Crystal, Space group, Case, Theory, Remark, Energy of formation [eV]
Tl13Na3K8, "R-3m, No. 166", "neutral vacant thallium site (VTl) (next to 5 K, 1 Na and 6 Tl), 24-atom supercell, referenced to the pure elements", LDA, doubtful: it includes the strain energy of another functional's geometry, 1.02
ordered In0.5Ga0.5P0.75As0.25, "Fmm2, No. 42", "neutral oxygen in an interstitial position (O_i), 32-atom supercell, referenced to the pure elements", MACE-MPA-0+D3(BJ) (machine-learned potential), -, -1.69
SiAs, -, "neutral arsenic-on-silicon antisite (AsSi) (site 2 of 3) in a sheet, 36-atom supercell, As-rich conditions", mBEEF, doubtful: it includes the strain energy of another functional's geometry, 1.00
ordered ZnSe0.25Te0.75, "Pmm2, No. 25", "neutral vacant tellurium site (VTe) (site 2 of 2), 32-atom supercell, referenced to the pure elements", PET-OMat-S (machine-learned potential), -, 2.82
Mg3InAlO6, R3m, "neutral Mg vacancy (site 3 of 3), 33-atom cell, from the pure elements", TPSS, doubtful: it includes the strain energy of another functional's geometry, 8.90
Ti4Zr3As4, "Immm, No. 71", "neutral vacant zirconium site (VZr) (11-fold site), 33-atom supercell, referenced to the pure elements", MACE-MPA-0 (machine-learned potential), -, 2.15
Zr8CN7, "P4/mmm, No. 123", "neutral vacant nitrogen site (VN) (site 3 of 4), 32-atom supercell, referenced to the pure elements", rMS-RPBEl, doubtful: it includes the strain energy of another functional's geometry, 3.02
PtTi3Se6, "R-3, No. 148", "neutral vacant titanium site (VTi) (site 2 of 2), 30-atom supercell, referenced to the pure elements", r²SCAN+SOC, doubtful: it includes the strain energy of another functional's geometry, 3.73